Calculated properties

r2SCAN with HSE06's shift run on silicon boron aluminum oxynitride glass (B/(Si+B+Al) = 0.24, Al/(Si+B+Al) = 0.08, N/(N+O) = 0.42) (remark: a learned potential made the glass) finished: calculated optical band gap Eg from the Tauc plot = 5.43 eV, n at 633 nm = 1.691